Simulation summary

Formula & Symmetry & Theory & Site-projected magnetic moment of Am [μ_B] \\
\hline
AmO₁₁Ta₄ & P6₃22 & r2SCAN & 6.06 \\